Computed values

Within rev-vdW-DF2, an ordered monolayer of the carboxylic acid C12H24O3 (R-COOH → RCOO* + H*, R = 11-hydroxyundecyl, H* on a surface anion) on bare monoclinic HfO2(-111) (remark: not checked against measurements; a small difference, which magnifies errors) is found to have a ΔE_rxn per additional molecule for a coverage change from 2.29 to 4.58 nm⁻² (exothermic if negative) of -2.7 eV.
Within RPBE//r²SCAN+rVV10, an inhibitor layer of 2,2,6,6-tetramethyl-3,5-heptanedione (enol) (bound by Hthd → C11H19O2* + ½ H2) on bare Ru(0001) surface (1.57 nm² supercell) (remark: r2SCAN+rVV10 missed its lab check on layers' densities and losses) is found to have a stepwise reaction energy per added molecule for a coverage increase from 0 to 0.6 molecules/nm² of 1.03 eV, a stepwise reaction energy per added molecule for a coverage increase from 0.6 to 1.3 molecules/nm² of 1.34 eV, a stepwise reaction energy per added molecule for a coverage increase from 1.3 to 1.9 molecules/nm² of 3.47 eV and a stepwise reaction energy per added molecule for a coverage increase from 1.9 to 2.5 molecules/nm² of 3.44 eV.
Within RPBE//r²SCAN+rVV10, an inhibitor layer of hexanethiol (bound by HexSH → C6H13S* + ½ H2) on bare Cu(111) (1.48 nm² cell) (remark: r2SCAN+rVV10 missed its lab check on layers' densities and losses) is found to have a stepwise reaction energy per added molecule for a coverage increase from 0 to 0.7 molecules/nm² of -0.01 eV, a stepwise reaction energy per added molecule for a coverage increase from 0.7 to 1.3 molecules/nm² of 0.07 eV, a stepwise reaction energy per added molecule for a coverage increase from 1.3 to 2 molecules/nm² of 0.80 eV, a stepwise reaction energy per added molecule for a coverage increase from 2 to 2.7 molecules/nm² of -0.34 eV, a stepwise reaction energy per added molecule for a coverage increase from 2.7 to 3.4 molecules/nm² of -0.20 eV and a stepwise reaction energy per added molecule for a coverage increase from 3.4 to 4 molecules/nm² of 0.48 eV.
Within rev-vdW-DF2//r²SCAN+rVV10, an inhibitor layer of hexafluoroacetylacetone (enol) (bound by Hhfac → C5HO2F6* + ½ H2) on bare Mo(110) surface (1.54 nm² supercell) (remark: r2SCAN+rVV10 missed its lab check on layers' densities and losses) is found to have a stepwise reaction energy per added molecule for a coverage increase from 0 to 0.7 molecules/nm² of -3.86 eV, a stepwise reaction energy per added molecule for a coverage increase from 0.7 to 1.3 molecules/nm² of -3.85 eV, a stepwise reaction energy per added molecule for a coverage increase from 1.3 to 2 molecules/nm² of -3.35 eV, a stepwise reaction energy per added molecule for a coverage increase from 2 to 2.6 molecules/nm² of -2.30 eV and a stepwise reaction energy per added molecule for a coverage increase from 2.6 to 3.3 molecules/nm² of 2.00 eV.